Calculated properties

| crystal | space group | system | method | result |
|---|---|---|---|---|
| WFeCoSi | F-43m, no. 216 | - | PET-OMat-S (machine-learned potential) | formation energy -0.12 eV/atom |
| Al2SiTe | I-42d, no. 122 | sheared by +0.75% between the [001] and [100] axes | PBE0 | lowest optical phonon at the zone centre (negative if imaginary) 80.61 cm⁻¹ |
| LiFeF6 | R-3, no. 148 | sheared by +5.4% between the [0001] and [11-20] axes | DFT-LDA | largest spin moment on one atom 2.274 μB |
| Sr2CaSbBr3 | P4/mmm | - | r2SCAN meta-GGA | static dielectric constant 15.2 |